Computed values

GeSnO4 (0 1 0) (Cmmm, No. 65), 13.1 Å thick by rigid-ion Morse (force field) → surface formation energy 1.89 J/m2
B2 nickel monoaluminide (1 1 0), 12.3 Å thick by optB88-vdW → surface formation energy 1.65 J/m2
monoclinic gallium(III) selenide (0 1 0), 11.7 Å thick by PBE (remark: doubtful: it includes the strain energy of another functional's geometry) → surface formation energy 0.34 J/m2
TlBiSe2 (thallium bismuth selenide) (R-3m, No. 166), (11-20) surface plane, 4.3 Å thick by PBEsol (remark: doubtful: it includes the strain energy of another functional's geometry) → surface formation energy 0.27 J/m2
alpha-alumina (10-11) (R-3c, No. 167), 4.0 Å thick by r2SCAN+D3(BJ) → surface formation energy 2.56 J/m2 [experimental value: Al2O3 (R-3c): mean surface energy 1 J/m² (from equilibrium with liquid nickel, sessile drop)]
t-zirconia (1 0 0), 3.6 Å thick by r2SCAN (remark: doubtful: it includes the strain energy of another functional's geometry) → surface formation energy 1.03 J/m2 [experimental value: ZrO2 (tetragonal, P42/nmc): mean surface energy 0.9 J/m² (powder, nanostructure, surface enthalpy, nanocrystalline, area from XRD crystallite size, oxide melt solution calorimetry)]
ScTaC2 (11-20) (R-3m, No. 166), 7.9 Å thick by PBE (remark: doubtful: it includes the strain energy of another functional's geometry) → surface formation energy 3.21 J/m2
Hg2SSe (11-20) (P3m1, No. 156), 8.5 Å thick by WC (remark: doubtful: it includes the strain energy of another functional's geometry) → surface formation energy 0.16 J/m2
wurtzite aluminum arsenide (10-10) (P6_3mc, No. 186), 10.3 Å thick by LDA → surface formation energy 0.79 J/m2
6R-calcium disilicide (11-20), 7.8 Å thick by PBE+D3 (remark: doubtful: it includes the strain energy of another functional's geometry) → surface formation energy 1.11 J/m2
CoAl2 (0 0 1) (I4/mmm, No. 139), 8.3 Å thick by EAM (force field) → surface formation energy 1.16 J/m2
A-type Y2O3 (P-3m1), (0001) surface, 5.9 Å film by LDA → surface formation energy 1.13 J/m2 [experimental value: Y2O3 (cubic, Ia-3): mean surface energy 1.66 J/m² (surface enthalpy)]